a Si vacancy near the interface of SiO2 on the (11-20) face of 4H-SiC (d = 0.7 Å into 4H-SiC (interface 1), bonds to 3 C + 1 O) was studied in HSE (remark: one site in one model; one charge is only metastable; the defect moves or rebonds away from this site; includes a wider rearrangement of the stack; its rebonding leaves an atom further out short of a bond; this method missed its lab check), where its (-1/-2) charge transition level above the VBM of 4H-SiC equals 3.32 eV, its energy of the 4H-SiC CBM above the -1/-2 transition level equals -0.19 eV, its E_t − E_v (-1/-2), a-SiO2 equals 5.73 eV, its conduction band minimum of amorphous SiO2 minus the (-1/-2) charge transition level equals 1.75 eV, its (-1/-3) charge transition level above the VBM of 4H-SiC equals 3.18 eV and its energy of the 4H-SiC CBM above the -1/-3 transition level equals -0.05 eV.